Simulation summary

| crystal | system | theory | remark | number of contacts per unit area between film N and electrode Ni atoms [per nm²] | minimum distance between N in the film and Ni in the electrode [angstrom] | mean interfacial bond length between film N and electrode Ni [angstrom] | number of contacts per unit area between film Al and electrode Ni atoms [per nm²] | minimum distance between Al in the film and Ni in the electrode [angstrom] | mean interfacial bond length between film Al and electrode Ni [angstrom] |
|---|---|---|---|---|---|---|---|---|---|
| Ni(111)/w-Al0.86Sc0.14N(0001)/Ni(111) capacitor in short circuit | 8 cation layers, chemically ordered alloy with zigzag chains of the minority cation, face-centered cubic Ni strained to fit the film, sharp single-domain model, interface from which the polarization points away | r2SCAN+rVV10 | not checked against measurements | 19.7 | 1.96 | 2.11 | 18.1 | 2.56 | 2.72 |